First-principles data

crystal	symmetry	method	E$_{form}$ [eV per atom]
PdCu$_2$Si	I-4m2	r2SCAN	-0.21